Computed values

Calculations on the Sr(Hf)–V(O) complex in monoclinic HfO2 (3-fold Hf-coordinated O site, mean distance 2.08 Å, total magnetic moment 0 μB for q = +2 and 1 μB for q = +1, metastable configuration for q = +1) with HSE06 (remark: one charge is never the lowest (negative U); the host also self-traps holes; such energies were too low in their lab check) yield a vertical luminescence energy for valence-band hole capture, initial defect charge +1 of 2.55 eV and a vertical photoionisation energy for hole release from charge state +2 of 5.12 eV.